Calculations on GaB2As3 in Imm2 with r2SCAN meta-GGA yield a lattice parameter along the a axis of 3.563 angstrom, a lattice parameter b of 10.75 angstrom and a c-axis lattice parameter of 5.129 angstrom. Calculations on a neutral vacancy on the Re sublattice (V_Re) in ReNCl4 (rhenium nitride tetrachloride) in I4 (24 atoms per supercell) with DFT (PBEsol) yield a computed occupied-unoccupied gap of 0.222 eV. Calculations on a CrPt4V(100) slab in C2/m (16.8 Å thick) with DFT (PBE) (remark: not the ground state) yield a surface formation energy of 1.99 J m⁻². Calculations on Zn substituting for Pt in SrPdPtAs2 in Cmme (1 in 6) with DFT (PBEsol) yield a substitution energy E_sub of 0.69 eV. Calculations on an AlGaPSb(11-20) slab in R3m (6.1 Å thick) with DFT (PBE) (remark: doubtful: it includes the strain energy of another functional's geometry) yield a surface formation energy of 0.60 J m⁻². With SevenNet-0 (machine-learned potential), we obtain for C3Hf2Ti in I4/mmm an elastic constant C44 of 118.2 GPa, a Poisson's ratio ν_H in the Hill approximation of 0.258, a longitudinal acoustic velocity (polycrystalline average) of 6.718 km/s, a transverse sound velocity v_t of the polycrystalline aggregate of 3.835 km/s and an elastic-constant Debye temperature T_D of 556.1 K. With r2SCAN meta-GGA, we obtain for a GePt2Si(100) slab in Pmn2_1 (7.3 Å thick) a DOS near E_F (about ±0.2 eV) of 0.405 states/eV per atom. With DFT (PBE), we obtain for a neutral Ge antisite on the Te site (Ge_Te) in rhombohedral germanium telluride (32 atoms per supercell) a computed largest spacing between adjacent energy levels near the Fermi level of 0.400 eV and a computed occupied-unoccupied gap of 0.000 eV. In experiments on undoped GeTe (R3m), the optical gap is 0.8 eV (crystalline, approximate absorption edge, probably Burstein-shifted above the true gap). Calculations on a Fe2PbRu(110) slab in Fm-3m (6.5 Å thick) with DFT (PBE) (remark: doubtful: it includes the strain energy of another functional's geometry) yield a surface formation energy of 0.78 J m⁻². Calculations on the (100) surface of anatase HfO2 in I41/amd (8.0 Å film) with HSE06@PBE yield a VBM depth below vacuum of 7.92 eV. With PBE+D2, we obtain for Ge3N8Si3 in Pm (remark: doubtful: it includes the strain energy of another functional's geometry) an E_form of -0.65 eV/atom. Calculations on As2CrCsTe7 in C2 with PW91 yield a maximum local spin moment of 3.055 μB. With DFT-LDA, we obtain for GaAlNAs in R3m a DOS near E_F (about ±0.4 eV) of 0.147 states/eV per atom. With DFT (PBEsol), we obtain for a C dopant on a N site (C_N) (site 6 of 6) in AlGa2In3N6 in Cm (doped with 16.7% carbon) a lattice parameter along the a axis of 12.27 angstrom, a lattice parameter b of 3.347 angstrom, a c-axis lattice parameter of 8.101 angstrom, an average distance from the dopant site to its 4 nearest neighbors of 2.071 angstrom and a per-atom volume change ΔV/V_0 of 1.494 %. Calculations on a neutral vacancy on the Ti sublattice (V_Ti) (next to 3 C and 3 N) in CNTi2 in R-3m (32 atoms per supercell) with DFT (PBEsol) yield a DOS near E_F (about ±0.4 eV) of 0.265 states/eV per atom. With rev-vdW-DF2, we obtain for AgS3Ta in Cmcm (remark: doubtful) a DOS near E_F (about ±0.2 eV) of 0.031 states/eV per atom.